AlNbO$_{4}$ (space group I4$_{1}$/a, no. 88)
functional: DFT (r2SCAN)
effective mass of electrons: 1.91 mₑ

AlBN$_{2}$ (space group R3m, no. 160), (0001) plane strained biaxially by +1%
functional: DFT (r2SCAN)
effective mass of electrons: 0.42 mₑ

InGaAl2P4 (space group Pm), +1.5% uniaxial strain along [010], other dimensions held
functional: DFT (r2SCAN)
effective mass of electrons: 0.29 mₑ

Pb$_{2}$ZnO$_{3}$ (space group C2/m, no. 12), using the Sn$_{2}$ZnO$_{3}$ cell parameters
functional: DFT (r2SCAN)
effective mass of electrons: 0.35 mₑ

PbSi2C3 (space group Imm2)
functional: DFT (PBEsol)
effective mass of electrons: 0.26 mₑ

Al3PAs2 (space group Cmc21), +3% uniaxial strain along [010], other dimensions held
functional: PBEsol+D3
effective mass of electrons: 0.31 mₑ

ScGaZnO4 (space group R3m)
functional: DFT (r2SCAN)
effective mass of electrons: 0.36 mₑ

monoclinic ordered InTe₀.₂₅Se₀.₂₅S₀.₅ (space group Pm)
functional: DFT (LDA)
effective mass of electrons: 0.24 mₑ

rock-salt RbBr, (110) plane strained biaxially by +3%
functional: DFT (LDA)
effective mass of electrons: 0.34 mₑ

GaInAlN$_{3}$ (space group Imm2, no. 44)
functional: DFT (r2SCAN)
remark: doubtful
effective mass of electrons: 0.32 mₑ

GaB$_{2}$AsSb$_{2}$ (space group Imm2, no. 44)
functional: DFT (PBEsol)
effective mass of electrons: 0.30 mₑ

MgLaYO$_{4}$ (space group I4mm, no. 107), at 2 GPa
functional: DFT (PBEsol)
effective mass of electrons: 0.53 mₑ

Sc$_{4}$InAl$_{3}$N$_{8}$ (space group C2/m, no. 12), +0.5% strain applied along the [100] axis
functional: DFT (PBE)
effective mass of electrons: 0.47 mₑ

MgZnSe$_{2}$ (space group R3m, no. 160)
functional: DFT (PBEsol)
effective mass of electrons: 0.13 mₑ

La$_{2}$NiO$_{4}$ (space group Fmmm, no. 69), under biaxial strain of +2.4% in the (110) plane, other dimensions fixed
functional: DFT (PBEsol)
remark: doubtful: the gap is so narrow that the bands may be inverted
effective mass of electrons: 0.56 mₑ

LaScO3 (space group P3m1), at 8 GPa
functional: DFT (r2SCAN)
effective mass of electrons: 1.06 mₑ